Calculated properties

Q: What does a mean-field microkinetic model on rev-vdW-DF2 (worse than guessing on published processes) give for thermal (plasma-free) ALD of Co on Co(0001), Co(CO)3(NO) + O2 chemistry (doses: 10 Pa for 2 s then 100 Pa for 10 s, with 5 s purges) (remark: this model missed its lab check; the growth of metal is probably false, as such processes give oxides; may miss an oxide, with no Hubbard U; the model has no sink for the precursor's carbon, so any that stays limits growth; unlimited, CVD-like growth from an endless supply of gas, with solid CoN (which is unstable to its elements at 300 °C, and so stands for an impure film) favoured)?
A: The net Co gain per ALD cycle at a substrate temperature of 300 °C is 23 atoms/nm² and the net Co gain per ALD cycle at a substrate temperature of 400 °C is 1700 atoms/nm².